Simulation summary

P-421m BaS3(101) on Fd-3m Si(111); r²SCAN+rVV10; closest atomic contact across the interface 2.07 Å
Fm-3m NbN(100) on Cmcm CaPtO3(011); r²SCAN+rVV10; closest atomic contact across the interface 2.01 Å; interfacial dipole shift -2.08 eV
film of orthorhombic Ru2Si(001) on monoclinic Ga2Se3(010); r²SCAN+rVV10; closest atomic contact across the interface 2.42 Å; interfacial dipole shift -0.107 eV
film of orthorhombic CuTe(001) on cubic BeSe(110); r²SCAN+rVV10; closest atomic contact across the interface 3.66 Å; interfacial dipole shift -0.0431 eV
film of rhombohedral PdCoO2(01-15) on rhombohedral Bi2Se3(0001); r²SCAN+rVV10; closest atomic contact across the interface 2.35 Å; interfacial dipole shift -0.897 eV
film of cubic TiTc(110) on cubic InAs(110); r²SCAN+rVV10; closest atomic contact across the interface 2.46 Å; interfacial dipole shift 0.456 eV
film of cubic Ir(111) on hexagonal WS2(0001); r²SCAN+rVV10; closest atomic contact across the interface 2.38 Å; interfacial dipole shift 0.932 eV
P-6m2 WC(11-20) on P2/c ScTaO4(010); r²SCAN+rVV10; closest atomic contact across the interface 2.04 Å; interfacial dipole shift 1.22 eV
film of cubic Ca(111) on 4H SiC(10-10); r²SCAN+rVV10; closest atomic contact across the interface 2.32 Å; interfacial dipole shift -2.27 eV
film of tetragonal TaRu(101) on tetragonal Bi2OS2(001); r²SCAN+rVV10; closest atomic contact across the interface 2.33 Å; interfacial dipole shift 0.592 eV
film of cubic Nb3Ge(110) on cubic TiNiSn(110); r²SCAN+rVV10; closest atomic contact across the interface 2.44 Å; interfacial dipole shift -0.650 eV
film of orthorhombic SrBi2Ta2O9(100) on cubic GaP(100); r²SCAN+rVV10; closest atomic contact across the interface 1.95 Å; interfacial dipole shift -0.520 eV
film of cubic V3Si(111) on hexagonal Al5C3N(0001); r²SCAN+rVV10; closest atomic contact across the interface 1.90 Å; interfacial dipole shift 1.19 eV
C2/m CuAl(11-2) on Fd-3m La2Zr2O7(110); r²SCAN+rVV10; closest atomic contact across the interface 1.78 Å; interfacial dipole shift 1.81 eV
film of hexagonal C(0001) on orthorhombic YF3(010); r²SCAN+rVV10; closest atomic contact across the interface 2.97 Å; interfacial dipole shift -0.0392 eV
film of orthorhombic Pd3Te2(010) on tetragonal SrTiN2(001); r²SCAN+rVV10; closest atomic contact across the interface 2.20 Å; interfacial dipole shift 2.50 eV
Pnnm NiSb2(010) on 4H SiC(11-20); r²SCAN+rVV10; closest atomic contact across the interface 2.03 Å; interfacial dipole shift -0.577 eV
film of orthorhombic LaAsTe(001) on cubic GaAs(100); r²SCAN+rVV10; closest atomic contact across the interface 2.69 Å
film of cubic Au(111) on tetragonal BaCu2O2(100); r²SCAN+rVV10; closest atomic contact across the interface 2.53 Å; interfacial dipole shift 1.65 eV
film of orthorhombic Pd3S(001) on hexagonal PrBr3(10-10); r²SCAN+rVV10; closest atomic contact across the interface 2.45 Å; interfacial dipole shift -0.340 eV
film of trigonal Ta2C(0001) on monoclinic La2SiO5(010); r²SCAN+rVV10; closest atomic contact across the interface 2.09 Å; interfacial dipole shift 2.39 eV
film of tetragonal Ti5Se4(100) on rhombohedral BaTiO3(11-20); r²SCAN+rVV10; closest atomic contact across the interface 1.87 Å; interfacial dipole shift -0.0911 eV
film of hexagonal C(0001) on monoclinic SrGa4O7(110); r²SCAN+rVV10; closest atomic contact across the interface 2.85 Å; interfacial dipole shift -0.300 eV
film of hexagonal InGaO3(11-20) on orthorhombic Sr2In2O5(100); r²SCAN+rVV10; closest atomic contact across the interface 1.80 Å
film of cubic Mg2Si(111) on cubic Si(111); r²SCAN+rVV10; closest atomic contact across the interface 2.52 Å
film of hexagonal Ru(0001) on rhombohedral Ba2NF(0001); r²SCAN+rVV10; closest atomic contact across the interface 2.21 Å; interfacial dipole shift 2.41 eV
film of rhombohedral RbSmSe2(0001) on cubic Si(111), coincidence cell 2; r²SCAN+rVV10; closest atomic contact across the interface 3.42 Å
film of rhombohedral NaNO3(0001) on cubic Si(111); r²SCAN+rVV10; closest atomic contact across the interface 1.57 Å
film of hexagonal Mg(10-10) on orthorhombic SrCaSn(100); r²SCAN+rVV10; closest atomic contact across the interface 3.15 Å; interfacial dipole shift 1.66 eV
film of cubic Ag(111) on orthorhombic Rb2S3(010), coincidence cell 4; r²SCAN+rVV10; closest atomic contact across the interface 2.59 Å; interfacial dipole shift 1.14 eV
film of orthorhombic Pb2OClF(010) on cubic MgAl2O4(100); r²SCAN+rVV10; closest atomic contact across the interface 2.30 Å
Pm-3m YZn(110) on Pnnm PtO2(010); r²SCAN+rVV10; closest atomic contact across the interface 1.91 Å; interfacial dipole shift -3.76 eV